one adsorbed O atom on the bare (10-10) surface of GaN by transition-state theory on rev-vdW-DF2 with r2SCAN+rVV10's prefactor (remark: the same calculation in r2SCAN+rVV10 missed its lab check on barriers; the program warned about an electronic state) => rate per path of hopping in the easiest direction (25 °C) 3.1e-06 s⁻¹, rate per path of hopping in the easiest direction (100 °C) 0.020 s⁻¹, rate per path of hopping in the easiest direction (250 °C) 420 s⁻¹, rate per path of hopping in the easiest direction (400 °C) 110000 s⁻¹
a single Ru adatom on Rh(110) by transition-state theory on r2SCAN+rVV10 with PBEsol's prefactor (remark: this method missed its lab check on barriers; functionals disagree on its spin; the slab's magnetism may be an artefact) => rate per path of hopping in the easiest direction (25 °C) 18 s⁻¹, rate per path of hopping in the easiest direction (100 °C) 2700 s⁻¹, rate per path of hopping in the easiest direction (250 °C) 840000 s⁻¹, rate per path of hopping in the easiest direction (400 °C) 2e+07 s⁻¹
a single Mo adatom on Co(0001) with Ir in a quarter of its top layer by transition-state theory on r2SCAN+rVV10 with RPBE's prefactor (remark: not checked against measurements; functionals disagree on its spin; the added element's arrangement is assumed) => rate per path of hopping in the easiest direction (25 °C) 2.2e+08 s⁻¹, rate per path of hopping in the easiest direction (100 °C) 1.5e+09 s⁻¹, rate per path of hopping in the easiest direction (250 °C) 1.4e+10 s⁻¹, rate per path of hopping in the easiest direction (400 °C) 4.6e+10 s⁻¹
single Rh adatom supported on a MoS$_2$ monolayer sheet by transition-state theory on rev-vdW-DF2 with r2SCAN+rVV10's prefactor (remark: the same calculation in r2SCAN+rVV10 missed its lab check on barriers) => rate per path of hopping in the easiest direction (25 °C) 0.27 s⁻¹, rate per path of hopping in the easiest direction (100 °C) 130 s⁻¹, rate per path of hopping in the easiest direction (250 °C) 140000 s⁻¹, rate per path of hopping in the easiest direction (400 °C) 7e+06 s⁻¹